Computed values

Within r2SCAN, Ca3FeO6Sc (R-3c, No. 167) is found to have a net magnetization of 0.00 Bohr magnetons per atom.
La2O6ScTi (P4/mmm, No. 123) (at 4.5 gigapascals) was studied in PBE (remark: doubtful), where its net magnetization equals 0.03 Bohr magnetons per atom.
CuIn2SnO6 (P-6m2) (+1% biaxial strain in the (0001) plane) was studied in BLYP, where its net magnetization equals 0.00 Bohr magnetons per atom.
MnFePtCo (P4mm) (-4.5% uniaxial strain along [001]) was studied in PBEsol, where its net magnetization equals 2.16 Bohr magnetons per atom.
cubic perovskite CaMnO3 (at 7.5 gigapascals) was studied in PBEsol, where its net magnetization equals 0.00 Bohr magnetons per atom.
Ba2CoMoO6 (Fm-3m) (at 4.5 GPa) was studied in PBE+U, where its net magnetization equals 0.30 Bohr magnetons per atom.
AgNiO4V (Pnma, No. 62) was studied in PBE+U, where its net magnetization equals 0.00 Bohr magnetons per atom.
Within MS2, Sr4WFe3O12 (P4/mmm) is found to have a net magnetization of 0.20 Bohr magnetons per atom.
Within PBEsol, S9SeSn4V (P3m1, No. 156) is found to have a net magnetization of 0.07 Bohr magnetons per atom.
Within PBE+U, HfO8Ti2V (Cm, No. 8) (-3% biaxial strain parallel to (001)) is found to have a net magnetization of 0.08 Bohr magnetons per atom.
Within r2SCAN, LiV3O2F6 (P21/c) is found to have a net magnetization of 0.50 Bohr magnetons per atom.
Within PBEsol, vacancy-ordered double perovskite Br6K2Os is found to have a net magnetization of 0.22 Bohr magnetons per atom.
F3FeNa (Cmcm, No. 63) was studied in PBEsol, where its net magnetization equals 0.80 Bohr magnetons per atom.
Within r2SCAN, LuMn2O4 (I4_1/a, No. 88) is found to have a net magnetization of 0.00 Bohr magnetons per atom.
Co2Cu7Fe3 (P-4m2, No. 115) (at 16 gigapascals) was studied in PBE, where its net magnetization equals 0.92 Bohr magnetons per atom.
Within r2SCAN+rVV10, FeTe2Zn (P-4m2, No. 115) is found to have a net magnetization of 0.00 Bohr magnetons per atom.
CrO4Pd2 (Fd-3m, No. 227) was studied in r2SCAN, where its net magnetization equals 0.00 Bohr magnetons per atom.
Within LDA, LiMg6MnO8 (P4/mmm, No. 123) is found to have a net magnetization of 0.25 Bohr magnetons per atom.
Fe5Mn (P-3m1, No. 164) was studied in PBE, where its net magnetization equals 0.89 Bohr magnetons per atom.
Within LDA, S4Se2V3 (P-3m1, No. 164) (remark: doubtful) is found to have a net magnetization of 0.00 Bohr magnetons per atom.
Within LDA (VWN), FeMnTi2 (P4/mmm, No. 123) (biaxially strained by +2.25% in the (001) plane, cell otherwise fixed) is found to have a net magnetization of 0.11 Bohr magnetons per atom.
Ca4CoCr6O16 (I-4m2, No. 119) was studied in PBE+U, where its net magnetization equals 0.18 Bohr magnetons per atom.
CrMoC2 (P4/mmm) was studied in optB88-vdW, where its net magnetization equals 0.48 Bohr magnetons per atom.
FeMnPt6 (P4/mmm, No. 123) was studied in WC, where its net magnetization equals 1.07 Bohr magnetons per atom.
CoW5 (Cmmm, No. 65) was studied in PBE, where its net magnetization equals 0.28 Bohr magnetons per atom.
MnNi (Amm2, No. 38) was studied in r2SCAN, where its net magnetization equals 0.00 Bohr magnetons per atom.
Within PBE, Cs2F6MnTl (Fm-3m, No. 225) is found to have a net magnetization of 0.40 Bohr magnetons per atom.
Within LAK, FeS2Se2Ta (P-6m2, No. 187) is found to have a net magnetization of 0.38 Bohr magnetons per atom.
Within r2SCAN, CoFeO2 (R-3m, No. 166) is found to have a net magnetization of 1.75 Bohr magnetons per atom.
FeNaO6Y2 (R-3, No. 148) (+3% [0001] uniaxial strain, lateral dimensions fixed) was studied in HSE06, where its net magnetization equals 0.30 Bohr magnetons per atom.
Ag2GaTe4V (I-4, No. 82) (uniaxial strain ε = +3% along [001]) was studied in PBE, where its net magnetization equals 0.25 Bohr magnetons per atom.
Within PBEsol, Fe2Ni3Pt3 (P4mm, No. 99) (+1.5% biaxial strain parallel to (001)) is found to have a net magnetization of 1.15 Bohr magnetons per atom.